First-principles data

Q: What does r2SCAN on HSE06 geometries give for Os on Al's site in alpha-Al2O3 (space group R-3c) (charge 0, spin 1/2, about C3 symmetry, nucleus: Os with 6 O at 2.02 to 2.04 Å, part of the defect and with the most spin) (remark: transition-metal guests' couplings missed their lab check; the orbital term is left out, and may be large; the isotropic part lacks core polarization; in a test radical the isotropic part was over 25% off the all-electron value)?
A: The axial ¹⁸⁹Os hyperfine coupling b (A∥ = a + 2b) is 63.6 MHz.

Q: What does r2SCAN give for Bi on In's site in zinc-blende InP (space group F-43m) (charge 0, atom: P with 3 In at 2.54 to 2.55 Å and 1 Bi at 2.75 Å, 2.7 Å from the defect)?
A: The Bader charge of P (ground state) is -0.84 e and the change in the Bader charge of P (from the perfect crystal) is -0.02 e.

Task: estimate the RPBE ΔSCF on r2SCAN+rVV10 geometries result for an F atom (bonded to Si; one of 3 alike) of intact adsorbed SiF3 on bare Cu(111) surface (surface concentration Γ = 1.14 nm⁻²) (remark: not checked against measurements).
Answer: core-level F 1s binding-energy shift (relative to F bonded to H in gaseous HF, after adding the adsorbate-free surface's work function) -4.23 eV

Task: estimate the harmonic transition-state theory on rev-vdW-DF2 result for the surface reaction MoO$_2$I$_2$_ads → MoOI$_2$_ads + O_ads on Mo(110) with 7.1 × 10¹⁴ cm⁻² of preadsorbed CH$_3$ (slab area 1.12 × 10⁻¹⁴ cm² per cell) (remark: this method missed its lab check on clean surfaces' barriers; the saddle has no imaginary mode on a rigid slab; may be too fast, as any rise to the separated fragments isn't counted).
Answer: log10 of the forward rate constant in s⁻¹ (200 °C) 6.3, log10 of the forward rate constant in s⁻¹ (300 °C) 7.5, log10 of the forward rate constant in s⁻¹ (400 °C) 8.3 and log10 of the reaction probability per collision from the gas (300 °C, if the layer doesn't block it) 0.0

Q: What does r2SCAN give for an O atom (bonded to 1 In, 1 Ga and 1 Zn; 3.56 Å from the defect) at an O vacancy with one H 2.1 Å away (charge -1; as H on metal; the missing O was bonded to 1 Ga and 2 Zn; the metals nearest to the vacant site are Zn at 1.4 Å, Ga at 1.6 Å, Zn at 2.8 Å, Zn at 3.4 Å and Zn at 3.6 Å) in amorphous InGaZnO4 (remark: not checked against measurements; a learned potential made the glass; metals trap two of the electrons, and in HSE06 such forms are almost never as stable as charge +1; without the cell's charged background, about 0.2 eV higher per unit of positive charge; with the core hole its sign may differ)?
A: The initial-state O 1s binding-energy shift (relative to its element's mean in the defect-free film) is -0.47 eV and the initial-state O 1s binding-energy shift (relative to the same atom without the defect) is 0.19 eV.

Task: estimate the r2SCAN result for Mg substituting for Hf complexed with Sc substituting for Hf in monoclinic hafnium(IV) oxide (net charge -1 e).
Answer: Bader charge of O (one atom 3.0 Å from the defect's centre, the higher in value of 2 sorts there) -1.31 e, Bader charge of O (one atom 3.1 Å from the defect's centre, the lower in value of 2 sorts there) -1.35 e, Bader charge of O (one atom 3.1 Å from the defect's centre, the higher in value of 2 sorts there) -0.77 e, Bader charge of O (one atom 3.2 Å from the defect's centre) -1.32 e, Bader charge of O (one atom 3.8 Å from the defect's centre) -1.35 e and Bader charge of O (one atom 3.9 Å from the defect's centre) -1.37 e

Task: estimate the PBEsol ΔSCF on r2SCAN geometries result for La substituting for Zr complexed with H in an interstitial position in monoclinic zirconium(IV) oxide (space group P2$_1$/c) (charge -2, atom: Zr with 7 O at 1.99 to 2.33 Å and 1 H at 2.10 Å, 2.1 Å from the defect) (remark: such values missed their lab check, which had only other elements).
Answer: core-level Zr 3d binding-energy shift (relative to the perfect crystal) -0.68 eV

Q: What does rev-vdW-DF2 give for the band of the antisymmetric C-H stretch of CH3 bonded to O (4 modes per cell) at the reacting site after the step Si-H* + SiPh(OMe)3 → Si-SiPh(OMe)2* + MeOH on Si(100)-(2×1), with one H on each dimer atom (1.2 nm² cell) (remark: the product may have lower forms)?
A: The mean length of the stretching bonds is 1.103 Å.